Simulation summary

Q: What does r2SCAN meta-GGA give for SiGe (space group Pmma, No. 51)?
A: The lowest optical phonon at the zone centre (negative if imaginary) is 108.2 cm⁻¹.

Task: estimate the DFT-LDA result for MgCdSSe (space group R3m, No. 160).
Answer: lowest optical phonon at the zone centre (negative if imaginary) 46.01 cm⁻¹

Task: estimate the DFT (PBE) result for AlGaSb$_{2}$ (space group P$\bar{4}$m2, No. 115) (-3% biaxial strain in the (001) plane, other dimensions held).
Answer: lowest optical phonon at the zone centre (negative if imaginary) 50.61 cm⁻¹

Task: estimate the DFT (PBEsol) result for Ga$_{3}$PAsSb (space group Imm2, No. 44).
Answer: lowest optical phonon at the zone centre (negative if imaginary) 56.37 cm⁻¹

Q: What does DFT-LDA give for GeSiSb$_{2}$ (space group R3m, No. 160)?
A: The lowest optical phonon at the zone centre (negative if imaginary) is 41.46 cm⁻¹.

Task: estimate the MACE-MPA-0 (machine-learned potential) result for Cs2AuGaI6 (space group P4/mmm).
Answer: lowest optical phonon at the zone centre (negative if imaginary) -69.22 cm⁻¹

Q: What does DFT (PBEsol) give for a sheet of Bi2SSeTe?
A: The lowest optical phonon at the zone centre (negative if imaginary) is 42.82 cm⁻¹.

Task: estimate the DFT (PBEsol) result for LiInO (space group P4/mmm, No. 123) (-0.75% biaxial strain in the (001) plane).
Answer: lowest optical phonon at the zone centre (negative if imaginary) 88.17 cm⁻¹

Q: What does PET-OMat-S (machine-learned potential) give for AlCoTi (space group P3m1, No. 156)?
A: The lowest optical phonon at the zone centre (negative if imaginary) is 84.29 cm⁻¹.

Task: estimate the MACE-MPA-0 (machine-learned potential) result for CuAu-ordered Ga$_{2}$AsSb (space group P$\bar{4}$m2, No. 115).
Answer: lowest optical phonon at the zone centre (negative if imaginary) 64.29 cm⁻¹

Q: What does PET-OMat-S (machine-learned potential) give for CoTi (space group Pm$\bar{3}$m, No. 221) (-1.5% biaxial strain in the (001) plane)?
A: The lowest optical phonon at the zone centre (negative if imaginary) is 224.3 cm⁻¹.

Task: estimate the PET-OMat-S (machine-learned potential) result for Mo$_{6}$W (space group Fmmm, No. 69).
Answer: lowest optical phonon at the zone centre (negative if imaginary) 60.09 cm⁻¹

Task: estimate the WC result for NbTaC$_{2}$ (space group P4/mmm, No. 123) (+1.5% uniaxial strain along [110], other dimensions held).
Answer: lowest optical phonon at the zone centre (negative if imaginary) 172.5 cm⁻¹

Q: What does PET-OMAD-S (machine-learned potential) give for WHfO$_{5}$ (space group I4mm, No. 107)?
A: The lowest optical phonon at the zone centre (negative if imaginary) is -167.7 cm⁻¹.

Q: What does PET-OMAD-S (machine-learned potential) give for LiInO2 (space group R-3m) (+1.5% uniaxial strain along [0001], other dimensions held)?
A: The lowest optical phonon at the zone centre (negative if imaginary) is 89.61 cm⁻¹.

Task: estimate the PET-OMAD-S (machine-learned potential) result for NaLiSiH6 (space group F-43m).
Answer: lowest optical phonon at the zone centre (negative if imaginary) -146.1 cm⁻¹

Task: estimate the PET-OMAD-S+D3(BJ) (machine-learned potential) result for InYN$_{2}$ (space group R$\bar{3}$m, No. 166).
Answer: lowest optical phonon at the zone centre (negative if imaginary) 128.9 cm⁻¹

Q: What does DFT (PBE) give for Li2MnCoP2 (space group P-4m2) (+1% biaxial strain in the (001) plane, other dimensions held)?
A: The lowest optical phonon at the zone centre (negative if imaginary) is 224.8 cm⁻¹.

Task: estimate the DFT (PBE) result for ZnHgTe$_{2}$ (space group P$\bar{4}$m2, No. 115) (+1.5% biaxial strain in the (110) plane).
Answer: lowest optical phonon at the zone centre (negative if imaginary) 31.76 cm⁻¹

Task: estimate the DFT (PBEsol) result for TiZrSr$_{2}$O$_{6}$ (space group Fm$\bar{3}$m, No. 225).
Answer: lowest optical phonon at the zone centre (negative if imaginary) -143.4 cm⁻¹, mean electronic relative permittivity 5.350, long-wavelength refractive index (mean over directions) 2.313 and birefringence (extraordinary less ordinary index) 0.000

Task: estimate the DFT (PBEsol) result for zinc-blende InP (space group F-43m) (+1.2% biaxial strain in the (001) plane).
Answer: lowest optical phonon at the zone centre (negative if imaginary) 290.2 cm⁻¹

Task: estimate the SevenNet-l3i5 (machine-learned potential) result for AgCuGeTe3 (space group Cm).
Answer: lowest optical phonon at the zone centre (negative if imaginary) 29.49 cm⁻¹

Q: What does PET-OMat-S (machine-learned potential) give for Al$_{2}$GaAs$_{2}$Sb (space group P3m1, No. 156)?
A: The lowest optical phonon at the zone centre (negative if imaginary) is 48.53 cm⁻¹.

Q: What does DFT (PBE) give for TiO$_{2}$ (space group P4$_{2}$/nmc, No. 137) (on the lattice of ZrO2)?
A: The lowest optical phonon at the zone centre (negative if imaginary) is -188.4 cm⁻¹.

Q: What does PET-OMat-S (machine-learned potential) give for CuIn$_{2}$ (space group Fm$\bar{3}$m, No. 225) (-0.8% uniaxial strain along [001])?
A: The lowest optical phonon at the zone centre (negative if imaginary) is 110.7 cm⁻¹.

Q: What does MACE-MPA-0+D3(BJ) (machine-learned potential) give for wurtzite CdS (+4.5% shear strain between [11-20] and [0001])?
A: The lowest optical phonon at the zone centre (negative if imaginary) is 33.42 cm⁻¹.

Task: estimate the SevenNet-l3i5 (machine-learned potential) result for Al$_{2}$CoRu (space group P4/mmm, No. 123).
Answer: lowest optical phonon at the zone centre (negative if imaginary) 136.1 cm⁻¹

Q: What does GFN1-xTB (tight binding) give for wurtzite SiC (-1% biaxial strain in the (11-20) plane)?
A: The lowest optical phonon at the zone centre (negative if imaginary) is 230.0 cm⁻¹.

Task: estimate the optB88-vdW result for TaLiO$_{3}$ (space group Cmcm, No. 63) (-3% biaxial strain in the (100) plane).
Answer: lowest optical phonon at the zone centre (negative if imaginary) 36.89 cm⁻¹

Task: estimate the PBE+D3(BJ) result for BiSbSe$_{3}$ (space group R3m, No. 160).
Answer: lowest optical phonon at the zone centre (negative if imaginary) 48.60 cm⁻¹

Task: estimate the PET-OMat-S (machine-learned potential) result for SnSi$_{4}$C$_{5}$ (space group R3m, No. 160).
Answer: lowest optical phonon at the zone centre (negative if imaginary) 103.5 cm⁻¹

Experimentally, LiBaF3 (Pm-3m) has a refractive index of 1.5 (at 589 nm).
Q: What does DFT (PBEsol) give for LiBaF3 (space group Pm-3m)?
A: The lowest optical phonon at the zone centre (negative if imaginary) is 130.8 cm⁻¹, the mean electronic relative permittivity is 2.674, the long-wavelength refractive index (mean over directions) is 1.635 and the birefringence (extraordinary less ordinary index) is 0.000.